Simulation summary

Co3Fe (Pm-3m); revPBE; density of states within about 0.2 eV of the Fermi level: 1.015 states/eV per atom; mean Fermi velocity: 3.432 10⁵ m/s; spin polarisation near the Fermi level: -68.14 %; largest spin moment on one atom: 2.663 μB